Computed values

PBEsol predicts that a (11-20) slab of rhombohedral IrCo4Ni2 (R3m) (thickness t = 3.8 Å) has a magnetic moment per atom of 1.3 μB/atom.